compound	case	theory	remark	C_Q(⁷¹Ga) [MHz]
InGaZnO4 (amorphous, low density, 5.53 g/cm³)	Ga atom (bonded to 4 O at 1.80 to 1.90 Å) (the higher in coupling of 2 such), melt-quench model no. 1, without defects	LAK on r2SCAN geometries	such values missed their lab check; a learned potential made the glass	20.8